[DFT (r2SCAN)] Hf2MnAg in P4/mmm: states at the Fermi level per eV per atom of its element (Hf 5d) = 0.69, states at the Fermi level per eV per atom of its element (Mn 3d) = 0.52, states at the Fermi level per eV per atom of its element (Ag 4d) = 0.075